DFT results

unsupported (001) nanosheet comprising 6 cationic layers of antipolar Pbca-ZrO2, indexed on a 10.1 × 5.3 × 5.1 Å cell, bare, doped with 1 Ti for Zr per 53 Å² cell, dopants in the outermost cation layer / one-shot HSE06 on r2SCAN+rVV10 orbitals and geometries (remark: the same calculation in r2SCAN+rVV10 missed its lab check) / energy of Ti segregation from the film's central layers (negative if exothermic) -1.035 eV per Ti
a free-standing (111) film of 6 cation layers cut from monoclinic (P21/c) Hf0.5Zr0.5O2, Hf and Zr in alternate planes, bare, doped with 1 Ti for Hf per 49 Å² cell, dopants in the second cation layer / LDA on r2SCAN+rVV10 geometries (remark: the same calculation in r2SCAN+rVV10 missed its lab check) / energy of Ti segregation from the film's central layers (negative if exothermic) -0.148 eV per Ti